Simulation summary

| compound | space group | case | functional | remark | average electron effective mass [m0] |
|---|---|---|---|---|---|
| tetragonal GeS2 | I-42d | - | DFT-PBEsol | - | 0.82 |
| GaAlP2 | P3m1 | (11-20) in-plane biaxial strain of -2.4% | DFT-PBE | doubtful | 0.34 |
| GeSi3O8 | Immm | under biaxial strain of +3% in the (010) plane, other dimensions fixed | DFT (r2SCAN) | - | 0.38 |
| Na2H3CO4F | P21/m | (010) in-plane biaxial strain of -1% | PBE+D3(BJ) | - | 0.59 |
| HfTi3O8 | Immm | - | DFT (r2SCAN) | doubtful | 1.11 |
| In4GaAlP6 | Cm | - | r2SCAN+D3(BJ) | - | 0.13 |
| Al2Ga2P3As | Pm | - | GLLB-SC | doubtful | 0.31 |
| BTaC2 | P63mc | - | RPBE | - | 0.09 |